Q: What does DFT-HSE06 give for Ba4Ta2O9 in P-3c1?
A: The theoretical Eg^dir is 5.33 eV, the theoretical band gap in the presence of spin-orbit coupling is 5.20 eV and the theoretical minimum direct band gap with spin-orbit coupling is 5.33 eV.

Q: What does DFT-r2SCAN give for La9Ru2Ir4 in P-3c1?
A: The mean Bader basin volume V_Bader of La is 27.0 Å3, the mean Bader basin volume V_Bader of Ru is 32.0 Å3 and the mean Bader basin volume V_Bader of Ir is 33.8 Å3.

Q: What does DFT-r2SCAN give for BaGa2O4 in Ama2?
A: The Vzz at the Ba nucleus is 13.8 ×10²¹ V/m², the ηQ(Ba) is 0.13, the magnitude of CQ(Ba) is 78.9 MHz, the highest-frequency Ba NQR line is 39.6 MHz, the Vzz at the Ga nucleus is 1.98 ×10²¹ V/m² and the ηQ(Ga) is 0.42.

Q: What does r²SCAN+U give for BaYMn2O6 in C2/m?
A: The number of 2p electrons per oxygen atom in filled states is 5.1 and the occupied O 2p band center relative to the Fermi level is -3.44 eV.

Q: What does DFT-r2SCAN give for Ca3Ga2Ge3 in Cmcm?
A: The colour parameter L* is 73, the CIE a* is -1, the color parameter b* is -1 and the C* is 2.

Q: What does r²SCAN+rVV10 shifted to the HSE06 gap give for Rb2BeCl4 in P21/m?
A: The energy at which direct absorption first reaches 1 per micrometre is 7.09 eV, the theoretical absorption edge offset above Eg is 0.24 eV, the energy at which direct absorption first reaches 10 per micrometre is 7.92 eV, the coefficient of direct absorption for 589 nm light is 0.00 per μm and the ideal solar conversion efficiency of a 0.5 micron thick PV cell without phonon-assisted absorption is 0.0 %.

Q: What does r²SCAN+rVV10 give for Sr2SnBi4 in I4/mmm?
A: The Sr 4d partial density of states at the Fermi level per eV per Sr atom is 0.25, the Sn 5s partial density of states at the Fermi level per eV per Sn atom is 0.042, the Sn 5p partial density of states at the Fermi level per eV per Sn atom is 0.69, the Bi 6s partial density of states at the Fermi level per eV per Bi atom is 0.037 and the Bi 6p partial density of states at the Fermi level per eV per Bi atom is 0.41.

Task: estimate the DFT-r2SCAN result for Ni2InAl in P63/mmc.
Answer: free-carrier plasma frequency 5.87 eV, square root of the mean-square Fermi velocity 6.66 ×10⁵ m/s, product of resistivity and mean free path 9.71 ×10⁻¹⁶ Ω m², min. plasma freq. 5.16 eV, maximum plasma frequency 6.19 eV and ρλ along the most favorable axis 9.02 ×10⁻¹⁶ Ω m²

Q: What does DFT-r2SCAN give for Zn5Bi in P6/mmm?
A: The optical absorption per unit volume of a small spherical particle in water between 400 and 700 nm is 5.4 μm²/μm³ and the optical absorption per unit volume of a small spherical particle in water between 700 and 1350 nm is 2.0 μm²/μm³.

Q: What does DFT-r2SCAN give for Fe5Pd6Au in Immm?
A: The electronic density of states N(EF) with SO coupling is 0.58 per eV per atom.

Q: What does DFT-HSE06 give for CsCuI2Cl6 in P-1?
A: The max abs(m) in Cu atomic spheres is 0.52 μB and the max abs(m) in I atomic spheres is 0.12 μB.

Q: What does DFT-HSE06 give for Cr2Ti2O7 in C2/m?
A: The theoretical bandgap energy is 3.81 eV.

Task: estimate the r²SCAN+rVV10 result for C12H8N2O6S in Pmn21.
Answer: number of 2p electrons per carbon atom in filled states 2.9, occupied C 2p band centre relative to the VBM -4.14 eV, number of 1s electrons per hydrogen atom in filled states 0.7, occupied H 1s band centre relative to the VBM -5.13 eV, number of 2p electrons per oxygen atom in filled states 4.5 and occupied O 2p band centre relative to the VBM -2.63 eV

Task: estimate the DFT-r2SCAN result for Ag6MnGeS8 in F-43m.
Answer: formation energy -0.24 eV per atom

Task: estimate the DFT-r2SCAN result for MgCuZn11 in C2/m.
Answer: absorptive part of the interband relative permittivity at 3 eV 11 and absorptive part of the interband relative permittivity at 5 eV 2.6

Task: estimate the DFT-r2SCAN result for Nb2Mo8Ga in C2/m.
Answer: unscreened free-carrier plasma energy ħω_p 3.68 eV, minimum unscreened ħω_p over polarizations 3.08 eV, lowest plasmon energy ħω_pl 11.92 eV, LSPR quality factor −ε′/ε″ (λ = 633 nm) 0.09, fraction of incident sunlight absorbed by an opaque specimen 34 % and visible light transmittance of a 10 nm film 13 %